DFT results

With r2SCAN, we obtain for Ba8HfTi7O24 (I4mm) (remark: has imaginary modes) an electronic dielectric constant of 5.36, a refr. index of 2.31, a birefringence δ of 0.113, a reflectivity below the band gap of 0.157, an electronic polarizability αe of 74.3 Å³ per formula unit and an ωLO,max of 802 cm⁻¹.
Calculations on C2H6MnO6P2 (P-1) with r²SCAN+rVV10 and HSE06 yield an electronic dielectric constant of 2.67, an ε_ion of 2.75, a refr. index of 1.63, a birefringence δ of 0.059, a reflectivity below the band gap of 0.058 and an electronic polarizability αe of 13.7 Å³ per formula unit.
With HSE06, we obtain for MnFe3O5 (Cmcm) an electronic dielectric constant of 6.08, a refr. index of 2.47, a birefringence δ of 0.186, a reflectivity below the band gap of 0.179 and an electronic polarizability αe of 13.8 Å³ per formula unit.
Calculations on BaPr2MnS5 (I4/mcm) with r²SCAN and PBEsol+U yield an electronic dielectric constant of 7.35, an ε_ion of 14.4, a refr. index of 2.71, a birefringence δ of 0.046, a reflectivity below the band gap of 0.212 and an electronic polarizability αe of 35.5 Å³ per formula unit.
Calculations on FeMo3S4 (P-1) with r²SCAN and PBEsol+U yield an electronic dielectric constant of 22.2, an ε_ion of 11.3, a refr. index of 4.71, a birefringence δ of 1.919, a reflectivity below the band gap of 0.422 and an electronic polarizability αe of 28.4 Å³ per formula unit.
Calculations on BaMg2O3 (Immm) with r2SCAN yield an electronic dielectric constant of 3.54, an ε_ion of 11.7, a refr. index of 1.88, a birefringence δ of 0.031, a reflectivity below the band gap of 0.094 and an electronic polarizability αe of 8.69 Å³ per formula unit.
Calculations on double perovskite Ca2NiWO6 with r²SCAN+U and HSE06 yield an electronic dielectric constant of 4.40, an ε_ion of 14.0, a refr. index of 2.10, a birefringence δ of 0.022, a reflectivity below the band gap of 0.125 and an electronic polarizability αe of 14.6 Å³ per formula unit.
Calculations on Ca2ZnSbP (P21/m) with HSE06 yield an electronic dielectric constant of 9.00, a refr. index of 3.00, a birefringence δ of 0.449, a reflectivity below the band gap of 0.250 and an electronic polarizability αe of 22.8 Å³ per formula unit.